Within DFT (r2SCAN), diffusion of interstitial P in orthorhombic TiSi₂ (Fddd, No. 70) (at rest P takes a site of Si and pushes that atom out, with a the shortest axis and c the longest, at the highest saddle for diffusion along [100], P next to 5 Ti and 9 Si, host Si displaced off the lattice sites) is found to have a P LVM energy (lowest of 3 modes, fixed host) of 28 meV, a P LVM energy (middle of 3 modes, fixed host) of 31 meV and a vibrational quantum hν of P in a rigid host (stiffest of three modes) of 39 meV.
Within DFT (r2SCAN), an interstitial P atom in cubic Mo (Im3̄m, No. 229) (lowest-energy site, P coordinated by 6 Mo) is found to have a P LVM energy (lowest of 3 modes, fixed host) of 50 meV, a P LVM energy (middle of 3 modes, fixed host) of 50 meV and a vibrational quantum hν of P in a rigid host (stiffest of three modes) of 74 meV.